In the lab, NiF2 (P42/mnm) shows a density of 4.72 g/cm³ (pycnometry in benzene) and a = 4.65, c = 3.083 Å (rutile).
Task: estimate the GGA-PBEsol result for rutile NiF2 (space group P42/mnm).
Answer: density 4.925 g cm⁻³, ⟨dNN⟩ 1.981 Å, lattice constant a 4.630 Å, lattice constant c 3.042 Å and average of the 6 shortest interatomic distances from the Ni site 1.991 Å

Q: What does LAK give for rhombohedral Ge6SiC3 (space group R3m)?
A: The mean density of states in a window of roughly ±0.2 eV centred on EF is 0.264 states/eV per atom.